First-principles data

HSE run on wurtzite AlN (space group P63mc), Y on Al's site next to a vacancy of Al, charge -1, spin 1, about Cs symmetry, nucleus: N with 4 Al at 1.88 to 1.89 Å, 2.89 Å from the atom with the most spin, mean of 2 alike finished: ¹⁴N isotropic hyperfine coupling constant = 1.57 MHz, dipolar hyperfine coupling T of ¹⁴N (A∥ = A_iso + 2T) = 0.92 MHz, ¹⁴N nuclear quadrupole coupling constant = -0.08 MHz, net spin within the atom's Voronoi cell = 0.030 electrons, PAW-sphere s spin population of the atom = 0.002 electrons, p-orbital spin population in the atom's PAW sphere = 0.022 electrons